| Formula | Symmetry | Theory | Remark | Result |
|---|---|---|---|---|
| Cu5Au4Si | Cmmm, no. 65 | r²SCAN | - | volume 14.0 Å³/atom |
| La3CuO(023) surface | Cmcm, no. 63 | r²SCAN | perhaps lowered by a distortion | surface energy 0.80 J/m2 |